Simulation summary

- La4Bi2SbAs [P2/m, monoclinic]: r2SCAN+rVV10 theoretical Eg 0.0 eV
- CuGeON [Pmc21]: hybrid DFT (HSE06) theoretical Eg 2.3 eV
- LaY3Te4 [Cmmm, orthorhombic]: hybrid DFT (HSE06) theoretical Eg 0.0 eV
- Sr2TaMoO6 [I4/m, tetragonal]: GW (G₀W₀@r2SCAN) theoretical Eg 1.8 eV
- Mn(SO4)F [P-1, triclinic]: r2SCAN+U theoretical Eg 1.4 eV
- Bi2ScO4Cl [P4/mmm, tetragonal]: DFT (r2SCAN) theoretical Eg 2.1 eV
- VNi4Ga [C2/m]: DFT (r2SCAN) theoretical Eg 0.0 eV
- Tl2HgBe2F8 [R-3m, rhombohedral]: r2SCAN+rVV10 theoretical Eg 3.1 eV